Calculated properties

At the r2SCAN+rVV10 level, SbICl₆ [#2] shows a Sb–Cl nearest-neighbor distance of 2.35 Å and an I–Cl nearest-neighbor distance of 2.56 Å.